DFT results

in-plane migration of the substitutional Cl plus Ir-site vacancy pair along the Σ3 (112)[1-10] symmetric tilt boundary of IrAl with the CsCl structure by RPBE (remark: not checked against measurements; a path might leave an antisite behind; a lower path may exist) -> activation energy for migration along [11-1] 5.21 eV, lowest-direction migration energy relative to bulk 0.23 eV, migration barrier in the easiest direction minus the bulk's, plus the segregation energy -1.21 eV